Simulation summary

Task: estimate the PBE result for the lanthanum lutetium oxide LaLuO3 [P3m1] ((0001)-plane biaxial strain: -2.4%, cell clamped out of plane) (remark: doubtful).
Answer: shortest Lu nearest-neighbour distance 2.156 angstrom